Calculated properties

a-In-Zn-O (cation ratio In:Zn = 2:1), O atom (neighbours Zn at 2.06 Å (which has 4 O), In at 2.12 Å (5 O), In at 2.17 Å (6 O), In at 2.37 Å (6 O)), defect-free quenched configuration #6, spectral broadening 1 eV, measured ZnO peak used as the energy calibration standard by LAK with a full core hole on r2SCAN geometries (remark: such values missed their lab check; a learned potential made the glass) -> oxygen K-edge photoabsorption onset (defined by σ reaching 0.25 Mb) 531.49 eV, intensity-weighted mean energy of the O K-edge absorption (528–548 eV) 538.20 eV, O K-edge XAS peak position (1st of 4 peaks) 533.3 eV, hν at the 2nd of 4 O K-edge absorption maxima 536.9 eV, energy position of peak 3 of 4 in the O K-edge absorption spectrum 541.8 eV, O K-edge XANES peak energy (peak 4 of 4) 545.4 eV
a-Ga-Zn-O (cation ratio Ga:Zn = 2:1), O atom (neighbours Ga at 1.91 Å (which has 3 O), Zn at 1.94 Å (4 O), Zn at 2.11 Å (4 O), Zn at 2.13 Å (4 O); 2.37 Å from the defect) at an O vacancy (charge 0; the missing O was bonded to 2 Ga and 1 Zn; nearest metals Ga at 1.4 Å, Ga at 1.5 Å, Zn at 2.1 Å, Zn at 3.1 Å and Ga at 3.1 Å), convolved with a 1 eV broadening function, energies calibrated on the observed peak of ZnO by LAK with a full core hole on r2SCAN geometries (remark: such values missed their lab check; a learned potential made the glass) -> oxygen K-edge photoabsorption onset (defined by σ reaching 0.25 Mb) 531.91 eV, intensity-weighted mean energy of the O K-edge absorption (528–548 eV) 538.62 eV, O K-edge XAS peak position (1st of 2 peaks) 535.6 eV, hν at the 2nd of 2 O K-edge absorption maxima 545.7 eV
a-In-Zn-O (cation ratio In:Zn = 1:2), O atom (neighbours Zn at 2.00 Å (which has 4 O), Zn at 2.05 Å (4 O), In at 2.20 Å (6 O), In at 2.22 Å (5 O)), defect-free quenched configuration #7, spectral broadening 1 eV, measured ZnO peak used as the energy calibration standard by r2SCAN with a full core hole (remark: such values missed their lab check; a learned potential made the glass) -> oxygen K-edge photoabsorption onset (defined by σ reaching 0.25 Mb) 531.57 eV, intensity-weighted mean energy of the O K-edge absorption (528–548 eV) 538.43 eV, O K-edge XAS peak position (1st of 3 peaks) 534.4 eV, hν at the 2nd of 3 O K-edge absorption maxima 538.2 eV, energy position of peak 3 of 3 in the O K-edge absorption spectrum 541.1 eV
amorphous 1:1:2 indium-gallium-zinc oxide, O atom (of those within 4 Å) whose 1s level changes most at an O vacancy (charge +2) by r2SCAN with half a core hole (remark: such values missed their lab check; a learned potential made the glass; some sites aren't minima in HSE06; most sites include a lasting rearrangement of the glass) -> mean O K-edge leading-edge position at 0.25 Mb for the 3 sites with 2 In and 2 Zn in the first coordination shell (1 eV broadening, calibrated to the experimental ZnO peak position) 531.54 eV, photon energy at which the O K-edge absorption cross-section rises to 0.25 Mb (mean of the 3 sites where the absorber is bonded to 1 In, 1 Ga and 1 Zn, 1 eV broadening, calibrated on the experimental ZnO peak) 531.48 eV, photon energy at which the O K-edge absorption cross-section rises to 0.25 Mb (mean of the 5 sites where the absorber is bonded to 1 In, 1 Ga and 2 Zn, 1 eV broadening, calibrated on the experimental ZnO peak) 531.81 eV, site-averaged O K-edge XANES centroid (35 sites, range 528–548 eV, broadening 1 eV, aligned to the experimental ZnO peak) 538.72 eV, centre of gravity of the oxygen K-edge X-ray absorption from 528 to 548 eV, with 1 eV broadening and the energy scale set by the measured ZnO peak, smallest of 35 site values 538.17 eV, normalized first moment of the O K-edge XAS over 528–548 eV (1 eV broadening, energy axis aligned to the experimental ZnO peak, highest of 35 sites) 539.37 eV